When SiCl₄ on clean Si(100)-p(2×2) with buckled dimers (0.85 intact molecules per nm²) is calculated with HSE06-D3//r²SCAN+rVV10 (remark: the same calculation in r2SCAN+rVV10 missed its lab check; at best metastable, as a reacted form is lower in r2SCAN+rVV10), the adsorption energy (negative if bound) is -0.62 eV.